Calculated properties

WMoN2(11-20) surface [#156], film thickness 5.9 Å | GGA-PBE | surface energy γ: 1.23 J/m²